DFT results

According to DFT-r2SCAN, WMoGe₂Si₂ (C2/m, no. 12) has a N(E) within ~0.2 eV of EF of 0.109 states/eV per atom.